Computed values

We ran DFT-LDA on a 5-layer stack of MoS2 in AbA CaC AcA CaC AcA stacking (bottom-up stacking notation, uppercase anions) (remark: not checked against measurements) and found that its fixed lattice constant (a = a_monolayer) is 3.120 Å, its electrostatic potential step Δφ across the slab (vacuum above minus below) is 83.4 mV and its vertical electric polarisation P_2D (upwards taken as positive) is 0.738 pC/m.
When a 5-layer stack of WS2 in AbA BaB AcA CaC AcA stacking (bottom-up stacking notation, uppercase anions) is calculated with optB86b-vdW (remark: not checked against measurements), the fixed lattice constant (a = a_monolayer) is 3.168 Å, the interlayer binding energy per unit area per interface is 25.33 meV/Å^2, the electrostatic potential step Δφ across the slab (vacuum above minus below) is -57.5 mV and the vertical electric polarisation P_2D (upwards taken as positive) is -0.509 pC/m.
We ran optB86b-vdW on a parallel bilayer of BN sliding from Ab Bc to Ab Ca stacking (under a vertical pressure of 0.5 GPa, sites lettered from the bottom, anions in capitals) (remark: not checked against measurements) and found that its fixed lattice constant (a = a_monolayer) is 2.510 Å, its Δ(V_vac,top − V_vac,bottom) is -311.0 mV, its 2D ferroelectric polarization (half the magnitude of the out-of-plane dipole change per area on switching) is 1.377 pC/m, its monolayer 2D elastic constant C11 is 289.3 N/m and its monolayer 2D elastic constant C12 is 63.8 N/m.
We ran rev-vdW-DF2 on an R-type WSe₂ homobilayer switching from AbA BcB to AbA CaC stacking by interlayer sliding (biaxial strain ε = +4%, site order: bottom to top, uppercase = anion) (remark: not checked against measurements) and found that its in-plane lattice parameter a constrained to the monolayer value with the stated strain applied is 3.431 Å, its Δ(V_vac,top − V_vac,bottom) is 136.5 mV, its 2D ferroelectric polarization (half the magnitude of the out-of-plane dipole change per area on switching) is 0.604 pC/m, its monolayer 2D elastic constant C11 is 92.6 N/m and its monolayer 2D elastic constant C12 is 17.8 N/m.
We ran optB86b-vdW on 2L H-MoTe₂ (parallel, AbA BcB → AbA CaC sliding) (biaxial strain ε = -4%, site order: bottom to top, uppercase = anion) (remark: not checked against measurements) and found that its in-plane lattice parameter a constrained to the monolayer value with the stated strain applied is 3.378 Å, its Δ(V_vac,top − V_vac,bottom) is 68.0 mV, its 2D ferroelectric polarization (half the magnitude of the out-of-plane dipole change per area on switching) is 0.301 pC/m, its monolayer 2D elastic constant C11 is 123.8 N/m and its monolayer 2D elastic constant C12 is 24.7 N/m.
We ran r2SCAN+rVV10 on a bilayer of α-In2Se3-type Ga2Se3 (fourfold side down) sliding from AbBcA BcCaB to AbBcA CaAbC stacking (bottom-up stacking notation, uppercase anions) and found that its fixed lattice constant (a = a_monolayer) is 3.776 Å.